DFT results

PBEsol gives In3Sc4Te (space group Cmmm) a formation energy of -0.45 eV/atom. SevenNet-l3i5 (machine-learned potential) gives FeRe3Hf2 (space group R-3m) a formation energy of -0.35 eV/atom. RPA@PBEsol predicts that ZrRuIr2 (space group P4/mmm) (remark: doubtful: it includes the strain energy of another functional's geometry) has a formation energy of -0.59 eV/atom. PET-OMat-S (machine-learned potential) predicts that SnCu5Mg (space group P4/mmm) has a formation energy of 0.05 eV/atom. r2SCAN predicts that Nb2SC MAX phase (space group P63/mmc) has a formation energy of -0.98 eV/atom. WC gives CdCoMn2 (space group F-43m) (remark: not the ground state; doubtful: it includes the strain energy of another functional's geometry) a formation energy of 0.43 eV/atom. LDA predicts that LaSi3 (space group Pm-3m) has a formation energy of -0.24 eV/atom. r2SCAN predicts that YSi2 (space group Fm-3m) has a formation energy of 0.22 eV/atom.